NiAu₄Ag [P4/mmm], (101) face, 11.1 Å thick | HSE06 | WF 4.84 eV